Computed values

Compound	Space group	Case	Functional	Total magnetic moment of the cell with one extra C atom relative to the pristine cell [μB]
YZr3N4	Pm-3m	interstitial C	r2SCAN	0.00
GdInO3	P63cm	interstitial C	r2SCAN	0.00
ScHf2N3	P-3m1	interstitial C atom	r2SCAN	0.00
Ba4HfO6	R-3c	interstitial C atom	r2SCAN	2